Simulation summary

CaF2-type NiSi₂ by WC -> average DOS within approximately ±0.2 eV of the Fermi level 0.295 states/eV per atom, mean magnitude of the group velocity on the Fermi surface 6.831 10⁵ m/s
TiNbO4 (I-4m2), +1.6% biaxial strain in the (001) plane by GGA-PBEsol -> average DOS within approximately ±0.2 eV of the Fermi level 0.596 states/eV per atom, spin polarisation near the Fermi level 59.80 %, highest spin moment of any atom 0.327 μ_B
hexagonal MoReSe₄ (P6̄m2) by PBE+D3(BJ) -> average DOS within approximately ±0.2 eV of the Fermi level 0.548 states/eV per atom
Ag2MnSnS4 (I-42m), +1% biaxial strain in the (001) plane by revPBE (remark: doubtful) -> average DOS within approximately ±0.2 eV of the Fermi level 0.066 states/eV per atom, spin polarisation near the Fermi level 19.34 %